{"compound": "reaction of the OH⁻ anion with Ge(OH)2F–OGe(OH)3 (model compound for GeO2) that cleaves the Ge–O linkage in water", "system": "1 M etchant, 3 more waters treated explicitly, associative channel", "method": "LC-ωPBE-D3(BJ)/SMD//B3LYP-D4", "remark": "this method missed its lab check", "Gibbs energy barrier at 25 °C (largest rise from the reactants or any minimum reached first) [kJ/mol]": 58.2, "log10 of the Eyring rate per bond in s⁻¹ (25 °C, 1 mol/L of etchant)": 2.6}